First-principles data

cubic silicon (Si) [Fd-3m], (111) cleavage, cut across the 2.36 Å interlayer gap
functional: r2SCAN
remark: on a k-mesh that may miss the band edges
calculated band-gap energy at an unrelaxed cleavage opening of 1.4 Å: 0.29 eV
calculated band-gap energy at an unrelaxed cleavage opening of 1.9 Å: 0.50 eV
calculated band-gap energy at an unrelaxed cleavage opening of 2.6 Å: 0.54 eV
calculated band-gap energy at an unrelaxed cleavage opening of 3.6 Å: 0.56 eV

monoclinic hafnia (HfO2) [P2_1/c], baddeleyite, a < b < c, β = 100°, compressive load ∥ [010], other σij = 0
functional: r2SCAN
remark: on a k-mesh that may miss the band edges
calculated band gap at 9% compressive strain: 4.60 eV

Σ21 (4-21)[11-2] symmetric tilt grain boundary in diamond-cubic C
functional: HSE06
remark: from thin grains and few k-points, so it can be tenths of an eV off; the cell has a built-in field
calculated energy gap Eg: 5.52 eV
highest occupied level relative to the bulk valence band maximum: -0.23 eV
lowest unoccupied level relative to the bulk conduction band minimum: -0.07 eV